compound, system, theory, remark, s-orbital spin population in the atom's PAW sphere [electrons]
InGaZnO4 in the amorphous phase, "H atom (neighbours Zn at 1.67 Å (which has 4 O), In at 1.91 Å (5 O); nearest O at 2.31 and 2.31 Å) with the most spin in its sphere at interstitial H (charge 0; as H on metal; nearest metals Zn at 1.7 Å, In at 1.9 Å, Ga at 2.8 Å, Zn at 2.8 Å and In at 2.9 Å)", HSE06 on r2SCAN geometries, a learned potential made the glass; the structure isn't a minimum in HSE06; this form is never the stable one in HSE06, 0.193